compound & space group & system & functional & calculated minimum direct energy gap [eV] \\
\hline
Li$_{4}$SiGeO$_{6}$ & Cm, no. 8 & +1.2% axial strain in the [001] direction & HSE06@PBE & 6.361 \\
NaLiTaNbO$_{6}$ & C2, no. 5 & under biaxial strain of +2% in the (100) plane, other dimensions fixed & HSE06@PBE & 5.869 \\